DFT results

| Compound | Functional | Remark | Result |
|---|---|---|---|
| Fm-3m CaF2(110) on Amm2 BaTiO3(010) | r²SCAN+rVV10 with HSE06 band edges | - | valence-band edge of the film above that of the substrate -2.81 eV; conduction-band edge of the film above that of the substrate 3.17 eV |
| cubic ThO2(110)/cubic CaF2(110) heterojunction, fit 2 | r²SCAN+rVV10 with HSE06 band edges | - | valence-band edge of the film above that of the substrate 2.77 eV; conduction-band edge of the film above that of the substrate -0.687 eV |
| Ga0.375In0.625As/In0.75Ga0.25As0.3125P0.6875, pseudomorphic on InP(001) | HSE06 + SOC | - | conduction-band edge of the second layer above that of the first layer 0.277 eV; valence-band edge of the first layer above that of the second layer 0.278 eV; computed Eg(first layer) 0.536 eV; computed Eg(second layer) 1.09 eV |
| rhombohedral GaGeTe(0001)/trigonal Mg4Nb2O9(0001) heterojunction | r²SCAN+rVV10 with HSE06 band edges | - | valence-band edge of the film above that of the substrate 2.30 eV; conduction-band edge of the film above that of the substrate -2.14 eV |
| I41/amd Sn(100) on Pm-3m TiRu(110), fit 2 | r²SCAN+rVV10 | - | interface separation energy 3.04 J m⁻²; shortest nearest-neighbor distance across the interface 2.73 Å; Φ(film) − Φ(substrate) -0.571 eV |
| tetragonal ZrSiO4(110)/tetragonal SnO2(101) | r²SCAN+rVV10 | - | interface separation energy 1.71 J m⁻²; shortest nearest-neighbor distance across the interface 1.76 Å; interfacial dipole 0.547 eV |
| a-Al2O3 covered by Re | r²SCAN | a learned potential made the glass | work function of the separated electrode 4.48 eV; work per unit area to separate the interface without relaxation 2.31 J m⁻² |
| bilayer FeCoTe4 | r²SCAN+rVV10 | - | normal stiffness Kn 92.1 GPa/nm; tangential stiffness 19.5 GPa/nm; interlayer gap d_gap (nucleus to nucleus) 2.95 Å |
| LaScO3(100) (orthorhombic perovskite type) covered by Ag(111) | r²SCAN+rVV10 | this method failed a lab check: a work of adhesion's change between two substrates | work of interfacial separation per unit area 0.870 J m⁻²; work of adhesion (lesser of the work of separation and twice the metal surface energy) 0.874 J m⁻²; contact angle 107 deg |
| La2SiO5(100) (X1 oxyorthosilicate type) covered by Ni(001) | r²SCAN+rVV10 | this method failed a lab check: a work of adhesion's change between two substrates | work of interfacial separation per unit area 1.42 J m⁻²; work of adhesion (lesser of the work of separation and twice the metal surface energy) 1.42 J m⁻²; contact angle 121 deg |
| Ti-terminated Ti2AlC(0001) (211 MAX type) covered by AgMg(110) | r²SCAN+rVV10 | - | work of interfacial separation per unit area 3.05 J m⁻²; work of adhesion (lesser of the work of separation and twice the metal surface energy) 2.18 J m⁻²; contact angle 0 deg; equilibrium interfacial distance d0 2.50 Å |
| trigonal MgAl2C2(10-11)/tetragonal CuGaS2(101) heterojunction | r²SCAN+rVV10 with HSE06 band edges | - | valence-band edge of the film above that of the substrate 1.27 eV; conduction-band edge of the film above that of the substrate 1.62 eV |